r²SCAN+rVV10 predicts that monoclinic Th₄SiAs₃ [P2/c] has a net magnetic moment of 0.00 μB per atom.

PBEsol gives Pr3SbTe2 [Immm] (remark: 4f moments left out) a net magnetic moment of 0.00 μB per atom.

r²SCAN+rVV10 gives rhombohedral Ba₂NiGa [R3m] a net magnetic moment of 0.00 μB per atom.

r2SCAN gives trigonal ordered Ga₀.₅Al₀.₅N [P3m1] a net magnetic moment of 0.00 μB per atom.

r2SCAN predicts that orthorhombic Na₂Pd₃Sn₅ [Cmc2₁] has a net magnetic moment of 0.00 μB per atom.

vdW-DF-cx predicts that orthorhombic Ti₃IrO [Cmcm] has a net magnetic moment of 0.00 μB per atom.

r2SCAN predicts that orthorhombic SrRh₅P₂ [Immm] has a net magnetic moment of 0.00 μB per atom.

HSE06 predicts that monoclinic PaMoO₅ [C2/c] has a net magnetic moment of 0.00 μB per atom.